Simulation summary

| Crystal | Symmetry | Theory | Arithmetic mean of the Voigt and Reuss shear moduli [GPa] | Isotropic Young's modulus in the Voigt–Reuss–Hill (VRH) scheme [GPa] | Stiffness matrix element C11 [GPa] | Stiffness matrix element C12 [GPa] | Stiffness matrix element C13 [GPa] | Stiffness matrix element C33 [GPa] |
|---|---|---|---|---|---|---|---|---|
| Pd3Pb4 | R-3m | PET-MAD-S 1.6 (machine-learned potential) | 17.91 | 49.67 | 88.93 | 64.56 | 62.12 | 101.0 |